DFT results

CsRbAu2 (Amm2)
functional: HSE06 hybrid DFT
calculated E_gap: 0.31 eV

rhombohedral Al7 La1 O18 V6 (No. 148), (4-3-11) surface
functional: r2SCAN meta-GGA
remark: may be polar
E_surf: 1.37 J m-2

La2BiNiO6 (P-1)
functional: r²SCAN+U+rVV10
V/N: 13.9 Å^3/atom

CrS (C2/c)
functional: a test of r²SCAN's magnetic order (no splitting calculated)
average altermagnetic spin splitting (HSE06): 0.000 eV

orthorhombic Cr1 Ge3 (No. 51)
functional: r2SCAN meta-GGA
V/N: 20.8 Å^3/atom

rhombohedral Na1 O6 Ru1 Sr1 Tc1 (No. 146)
functional: r2SCAN meta-GGA
V/N: 11.6 Å^3/atom

Na5HfP3 (P21/c)
functional: HSE06 hybrid DFT
V/N: 22.7 Å^3/atom

orthorhombic Cu2 Mo1 O6 (No. 60)
functional: r²SCAN+rVV10
net magnetization: 0.00 μB/atom

YBiCo2Se5 (P21/m)
functional: r²SCAN+rVV10
V/N: 24.9 Å^3/atom

orthorhombic boron trioxide (B2O3) (No. 60), (1 1 0) surface
functional: r2SCAN meta-GGA
E_surf: 0.59 J m-2
lab value: B2O3 (phase not stated): mean surface energy = 0.096 J/m² (solid)

La3Zr5Ta2 (Pm)
functional: r2SCAN meta-GGA
density: 7.63 g/cm^3
E_hull (compound itself excluded from the hull): 37 meV per atom
cohesive energy (E_coh): 5.58 eV per atom
DOS(EF): 0.89 per eV per atom

TaCrC (Pmmn)
functional: r2SCAN meta-GGA
density: 11.00 g/cm^3
E_hull (compound itself excluded from the hull): 125 meV per atom
cohesive energy (E_coh): 6.69 eV per atom
DOS(EF): 0.33 per eV per atom

orthorhombic Cu3 Sn1 (No. 51), (0 0 1) surface
functional: DFT (PBEsol)
electron work function: 4.38 eV

CoIr (P4/mmm)
functional: r²SCAN with spin-orbit coupling in second variation
r2SCAN m_orb at the site with the largest local moment: 0.061 μB

Y2MnBBi (P2)
functional: r²SCAN+rVV10
formation enthalpy: -0.63 eV per atom

orthorhombic Fe1 Ni6 O7 (No. 38)
functional: r²SCAN+U
formation enthalpy: -1.25 eV per atom

hexagonal calcium fluoride (CaF2) (No. 176)
functional: r2SCAN meta-GGA
net magnetization: 0.00 μB/atom

Sc3InN4 (P63/mmc)
functional: r2SCAN meta-GGA
density: 4.63 g/cm^3
E_hull (compound itself excluded from the hull): 137 meV per atom
cohesive energy (E_coh): 5.73 eV per atom

orthorhombic Fe1 Lu1 (No. 63), double counting: fixed, bands: r2scan, kelvin: 600
functional: r²SCAN+DMFT at 600 K with a fixed double counting, paramagnetic
calculated paramagnetic-phase band gap from dynamical mean-field theory: 0.0 eV

tetragonal Ni1 O5 Sr3 (No. 123)
functional: r²SCAN+U
net magnetization: 0.00 μB/atom

monoclinic Au2 C1 Se1 (No. 7)
functional: r²SCAN+rVV10
formation enthalpy: 0.02 eV per atom

triclinic As3 S6 Sc1 (No. 1)
functional: r²SCAN+rVV10
V/N: 24.6 Å^3/atom

rhombohedral Al1 B6 K2 Si1 (No. 160)
functional: r2SCAN meta-GGA
density: 2.35 g/cm^3
E_hull (compound itself excluded from the hull): 177 meV per atom
cohesive energy (E_coh): 4.65 eV per atom

inverse spinel nickel aluminate (No. 91)
functional: r2SCAN meta-GGA
maximum local moment m_max: 1.63 μB
magnetisation μ0M: 0.00 T
min(E_non-FM) − EFM: -5 meV per magnetic atom

triclinic Ga1 Li2 Mn2 Te5 (No. 1), (1 0 1) surface
functional: r2SCAN meta-GGA
E_surf: 0.35 J m-2

tetragonal Al4 Au3 Sr1 (No. 123)
functional: ab initio molecular dynamics (r²SCAN, at a learned potential's melting point)
remark: with its light atoms made heavier
AIMD mean atomic diffusivity in the liquid at the calculated Tm: 1.3 10⁻⁵ cm²/s

orthorhombic S4 Sc2 Sn1 (No. 62)
functional: r2SCAN meta-GGA
formation enthalpy: -1.68 eV per atom

monoclinic Cu2 O3 Zn2 (No. 7)
functional: r2SCAN meta-GGA
V/N: 12.1 Å^3/atom

YThCo3 (Immm)
functional: r2SCAN meta-GGA
formation enthalpy: -0.09 eV per atom

monoclinic Ir1 Mg1 O6 Pb2 (No. 12)
functional: HSE06 hybrid DFT
calculated E_gap: 0.51 eV

tetragonal Al1 Ir1 Mn2 (No. 123)
functional: r2SCAN meta-GGA
shear modulus μ: 92 GPa
tensile modulus: 231 GPa

monoclinic Ni1 Sb4 Sr3 Zn2 (No. 11)
functional: r2SCAN meta-GGA
V/N: 29.0 Å^3/atom